Computed values

amorphous oxide with a metal composition of In:Ga:Zn = 2:1:1, Zn atom (bonded to 4 O; 2.40 Å from the defect) at interstitial H (charge +1; as a hydroxyl; nearest metals Zn at 2.4 Å, Ga at 2.5 Å, In at 2.6 Å, In at 2.7 Å and In at 2.7 Å) / HSE06 on r2SCAN geometries (remark: such values missed their lab check; a learned potential made the glass) / quadrupole coupling C_Q of ⁶⁷Zn: -20.6 MHz
gas-phase reaction Hf(iBu)(NMe2)3 → HfH(NMe2)3 + Me2C=CH2 / r2SCAN-D4//PBE0-D3(BJ) (remark: not checked against measurements) / activation enthalpy at 298 K (one step): 117.1 kJ/mol
the gas-phase reaction [Mo(OiPr)4]2 → 2 Mo(OiPr)4 / a collision-limit estimate on PBE0-D3(BJ) (remark: not checked against measurements; a ground state's spin is unsure) / log10 of an upper bound on the high-pressure rate constant in s⁻¹ (200 °C): 2.9 / log10 of an upper bound on the high-pressure rate constant in s⁻¹ (300 °C): 6.4 / log10 of an upper bound on the high-pressure rate constant in s⁻¹ (400 °C): 8.7
the reaction CH2C* → CHC* + H* on Al/Co-terminated CoAl(110) / RPBE//rev-vdW-DF2 (remark: not checked against measurements) / reaction energy (each species adsorbed separately): 0.16 eV
single Ti adatom on a free-standing pristine 1T-TiS2 monolayer / RPBE on r2SCAN+rVV10 geometries (remark: the same calculation in r2SCAN+rVV10 missed its lab check) / binding energy (at its deepest site, against the free atom, positive if bound): 5.33 eV / energy relative to the free atom (at the transition state for passing through): -3.59 eV
bare, unpassivated NiSi(010) (space group No. 62, Pnma setting, b shortest), surface Ni atom (bonded to 4 Si, and to C of the adsorbate; 0.3 Å above the adsorbate-free surface's top heavy atom) beside reacted Cr(CO)6 (split into C5CrO5 (on Ni and Si) and CO (on Ni)), coverage 0.89 per nm² / r2SCAN+rVV10 (remark: the thin slab distorts; the surface is metastable, as it has a lower form; other products may be lower) / shortest bond length Ni-Si: 2.26 Å / longest bond length Ni-Si: 2.39 Å / bond length Ni-C (to the adsorbate): 1.98 Å
oxygen vacancy with incorporated sulfur near the interface between amorphous Al2O3 and the amorphous In3GaZn2O8 beneath it, 0.4 Å into the amorphous Al2O3 from interface 1 / DFT-HSE06 (remark: one site in one model; the passivant doesn't stay bonded at the defect; its depth differs with its charge) / net spin moment (charge state +4): 0.00 μB / length of the S atom's shortest bond, to O (charge state +4): 1.611 Å / intrinsic atomic orbital (IAO) charge of the S atom (charge state +4): 0.74 e
Mg substituting for Zn at the 180° domain wall on (11-20) in wurtzite ZnO, the armchair inversion boundary, charge 0, one defect per 116 Å² of wall, wall moving held flat / r2SCAN on r2SCAN+rVV10 geometries (remark: not checked against measurements) / barrier for the wall to step through the defect (easier direction): 0.975 eV / barrier for the wall to step through the defect (harder direction): 0.976 eV / highest overall climb for the wall to pass the defect (easier direction): 0.980 eV / highest overall climb for the wall to pass the defect (harder direction): 0.980 eV / barrier for the same area of wall without the defect: 0.966 eV
low-density non-crystalline InGaZnO4 (mass density 4.75 g/cm³), Zn atom (bonded to 4 O; 3.61 Å from the defect) (the lower in shift of 2 such) at interstitial H (charge +1; as a hydroxyl; nearest metals In at 2.6 Å, In at 2.6 Å, Ga at 2.8 Å, Zn at 3.4 Å and In at 3.5 Å) / DFT-r2SCAN (remark: not checked against measurements; a learned potential made the glass; without the cell's charged background, about 0.2 eV higher per unit of positive charge; with the core hole its sign may differ) / initial-state Zn 1s binding-energy shift (relative to its element's mean in the defect-free film): -0.27 eV / initial-state Zn 1s binding-energy shift (relative to the same atom without the defect): -0.07 eV
solid C6H18SSi2 (SMILES C[Si](C)(C)S[Si](C)(C)C), molecular crystal, space group C2/c, 2 formula units per primitive cell / r2SCAN-D4//rev-vdW-DF2 (remark: the same calculation in rev-vdW-DF2 missed its lab check on differences between like compounds) / static sublimation energy (no vibrations): 68.2 kJ/mol / sublimation enthalpy at 298 K: 63.6 kJ/mol / D4 dispersion part of the static sublimation energy: 47.7 kJ/mol
reaction 4/3 Al(N(CH3)2)3(g) + 1/2 [RhCl(CO)2]2(g) → RhAl(s) + 1/3 AlCl3(g) + 4 CH3NCH2(g) + 2 CO(g) + 2 H2(g) / r2SCAN+rVV10//rev-vdW-DF2 (remark: this method missed its lab check, putting depositions too far uphill) / electronic reaction energy: 4.73 eV / reaction free energy with each gas at 1 bar (200 °C): -0.66 eV / reaction free energy with each gas at 1 bar (300 °C): -1.61 eV / reaction free energy with each gas at 1 bar (400 °C): -2.56 eV
Al/1H-MoSe2 monolayer with one upper-face Se monovacancy (one Al atom, no substrate), where it lands from above, in a periodic sheet of 80 atoms / r2SCAN+rVV10 / highest filled level relative to the vacuum (on the atom's side): -5.44 eV / lowest empty level relative to the vacuum (on the atom's side): -4.60 eV
tetragonal Hf0.5Zr0.5O2 in P42/nmc with La at 6.25% and Y at 6.25% of the cation sites and O vacancies at 3.12% of the O sites for charge neutrality, stress-free, one quasi-random Hf14Zr14La2Y2O62 cell / r2SCAN+rVV10 (remark: this method missed its lab check) / energy relative to the polar Pca21 phase: -11.7 meV per formula unit
gaseous Zn(OAc)2, name: bis(acetato)zinc / ωB97M-V//ωB97X-D3(BJ) / change in the cation's energy on relaxing from the neutral's geometry (the cation is rearranged): -0.79 eV
HfO2/SiO2 on Si(110), Si dangling bond (backed by three Si, a centre of the Pb family) near the interface, 0.7 Å into the Si from interface 1, the upper (110) face of Si against SiO2, total charge 0, reaction: Si• + H2 → Si-H + H / LC-ωPBE (remark: one path at one site in one model; an end point may not be fully relaxed; the same calculation in HSE06 missed its lab check) / energy of the initial state relative to the neutral dangling bond alone and H2 in the gas: 0.24 eV / energy of the transition state relative to the neutral dangling bond alone and H2 in the gas: 1.15 eV / energy of the final state relative to the neutral dangling bond alone and H2 in the gas: 1.03 eV / reaction energy from separated reactants to separated products: 0.98 eV
N_O with added H near the a-HfO2/a-InGaZn4O7 interface, 6.7 Å into the amorphous InGaZn4O7 from interface 1 / DFT-r2SCAN (remark: one site in one model; not checked against measurements) / binding energy (positive if bound) relative to interstitial H 5.8 Å into the amorphous InGaZn4O7 (Fermi level at the CBM of amorphous InGaZn4O7): 1.14 eV
one He atom on free-standing monolayer h-BN with a ten-atom hole (two fused rings) whose 8 rim atoms each carry one H, the relaxed defect's two sides differ, and one is called the upper / RPBE-D3(0) on r2SCAN+rVV10 geometries (remark: r2SCAN+rVV10 missed its lab check on the few such cases measured) / adsorption energy (in its physisorption well on the upper side, negative if bound): -0.042 eV
gaseous Ru(CO)(CNMe)⁺, doublet, cation of: carbonyl(methyl isocyanide)ruthenium / ωB97M-V//ωB97X-D3(BJ) / electronic energy of the quartet relative to the doublet: 0.22 eV
reaction of HF with TiF3–OTi(OH)3 (model compound for TiO2) that cleaves the Ti–O linkage in aqueous solution, 3 further explicit waters, etchant at 1 mol/L, a path on which the metal first binds the new group / ωB97M-V/C-PCM//B3LYP-D4 (remark: this method missed its lab check; includes the metal's uptake of water; the metal may hold too few waters; forms with a further bridge, which can be much lower, were left out) / Gibbs energy of the reactant complex relative to the separated reactants (25 °C): -17.2 kJ/mol / Gibbs energy of the first transition state relative to the separated reactants (Ti-F forms and 2 H transfers, 25 °C): 6.1 kJ/mol / Gibbs energy of the intermediate relative to the separated reactants (with the bond whole and a new group other than water on the metal, 25 °C): -65.6 kJ/mol / Gibbs energy of the product complex relative to the separated reactants (25 °C): -55.1 kJ/mol
reaction Ru(Cp)* + O* → Ru(cyclo[CCHCHCHCH])* + OH* on Ru(10-15) / RPBE//rev-vdW-DF2 (remark: the barrier may be far too high, as the path may not begin at the reactant's lowest pose) / activation barrier from the separately adsorbed reactants: 1.57 eV
gas-phase dissociation Hf(NEt2)3 → Hf(NEt2)2 + NEt2 / PBE0-D3(BJ)//ωB97X-D3(BJ) (remark: not checked against measurements) / bond dissociation energy at 0 K: 3.95 eV
gas-phase dissociative electron attachment e⁻ + Pt(MeCp)Me3 → PtMe3 + MeCp⁻ / PBE0-D3(BJ)//ωB97X-D3(BJ) (remark: not checked against measurements) / thermochemical threshold energy at 0 K: 1.60 eV
AlN(10-10), with one NH2 on each top Al and one H on each top N, band of the Al-N stretch of NH bonded to Al and Hf (mixed with the motion of the slab's own bonds; one mode per cell) at the reacting site after the step N-H* + Hf(NEtMe)4 → N-Hf(NEtMe)3* + HNEtMe, 0.9 nm² cell / DFT-PBEsol (remark: not checked against measurements; the product may have lower forms; rough, from few k-points) / infrared intensity (per cell, summed over both in-plane directions): 63 km/mol
zinc telluride, iodine-for-tellurium substitution (ITe) / DFT-HSE06 / distance from the I atom to its nearest neighbour, Zn (charge -1): 2.65 Å / displacement of the I atom from the lattice site (charge -1): 0.47 Å
reaction Co(iPr-amd)2* → Co(CH3CH(CH3)NC(CH2)NCH(CH3)CH3)(iPr-amd)* + H* on Si-terminated CoSi2(111), iPr-amd: N,N'-diisopropylacetamidinate / r2SCAN+rVV10//rev-vdW-DF2 (remark: the same calculation in rev-vdW-DF2 missed its lab check; may be bound too weakly, as this method favours another spin) / activation barrier from the adsorbed reactant: 0.89 eV / energy of the transition state relative to the gas-phase reactant: -1.83 eV
amorphous indium gallium oxide with an atomic In:Ga ratio of 3:1, O atom (bonded to 3 In and 1 Ga; 2.83 Å from the defect) at interstitial H (charge -1; as H on metal; nearest metals Ga at 1.5 Å, Ga at 3.0 Å, In at 3.0 Å, Ga at 3.1 Å and Ga at 3.2 Å) / LAK on r2SCAN geometries (remark: such values missed their lab check; a learned potential made the glass; usually not the lowest form at this charge) / quadrupole coupling C_Q of ¹⁷O: -1.38 MHz
amorphous Al2O3 surface with an OH density of 7.2 nm⁻², full inhibitor layer of benzenethiol (bound by PhSH + OH* → C6H5S* + H2O), 1.11 nm² cell, 2.7 molecules per nm² / HSE06-D3(BJ)//r2SCAN+rVV10 (remark: r2SCAN+rVV10 missed its lab check on layers' densities and losses; one patch of a glass that a learned potential made; the full layer is unfavourable at 200 °C and 100 Pa; the slab has a lower form) / mean reaction energy per molecule: -0.26 eV / reaction energy of putting back the most weakly held molecule: 0.01 eV
product surface of O-H* + MoO2Br2 → O-MoO2Br* + HBr on methylated amorphous SiO2 (a model for SiOCH with 2.8 Si-CH3 and 1.4 OH per square nanometer), reaction MoO2Br* + H2 → MoHO2* + HBr, 1.45 nm² cell, gas at 10 Pa / transition-state theory on HSE06-D3(BJ)//r2SCAN+rVV10 (remark: not checked against measurements; one patch of a glass that a learned potential made; the slab may have a lower form) / log10 of the net rate per site in s⁻¹, ignoring competing reactions (150 °C): -14.5 / log10 of the net rate per site in s⁻¹, ignoring competing reactions (250 °C): -11.2 / log10 of the net rate per site in s⁻¹, ignoring competing reactions (350 °C): -9.0 / log10 of the net rate per site in s⁻¹, ignoring competing reactions (450 °C): -7.4
otherwise H-saturated Si(001)(2×1), reaction Ge2H5* → GeH* + GeH4(g) (elimination from an adsorbed fragment; the group's GeH3 leaves with one of its own H atoms) at the two atoms of one dimer (Ge-Ge2H5 and Ge-H), 2.36 nm² cell / r2SCAN+rVV10 / zero-point correction to the reaction energy (to the separated products): -0.06 eV
gas-phase dissociation AuMe3(PMe3)⁻ (in loosely held pieces) → AuMe2(PMe3) + CH3⁻ / ωB97M-V//ωB97X-D3(BJ) (remark: not checked against measurements; the ion is at best metastable; a dipole-bound anion wouldn't show in this basis) / dissociation energy at 0 K: 2.30 eV
gaseous GaMe2(OH2)⁺, singlet, cation of: aquadimethylgallium / ωB97X-D3(BJ) / Ga-C distance (center to ligand): 1.920 Å / Ga-O distance: 2.066 Å / C-Ga-C angle: 157 degrees / C-Ga-O angle: 101 degrees
reaction 6 AlH3(N(CH3)3)(g) + 1/2 [ScCl3]2(g) → Al3Sc(s) + 3 AlCl(g) + 6 N(CH3)3(g) + 9 H2(g) / rev-vdW-DF2 (remark: this method missed its lab check, putting depositions too far uphill) / electronic reaction energy: 4.68 eV / reaction free energy with each gas at 1 bar (200 °C): -2.60 eV / reaction free energy with each gas at 1 bar (300 °C): -4.01 eV / reaction free energy with each gas at 1 bar (400 °C): -5.42 eV